DFT results

## TbPt2Sn in P63/mmc
r2SCAN meta-GGA results
spectral width of the hyperbolic regime: 0.00 eV
mean interband ε″ (800–2500 nm): 27